Calculated properties

Zr2Pd2InBi (I-42d); DFT (r2SCAN); ΔE_f -0.7 eV/atom
Ti2Ag3Al3 (Pmmm); DFT (r2SCAN); near-Fermi-level density of states (DOS, window half-width ≈ 0.2 eV) 0.689 states/eV per atom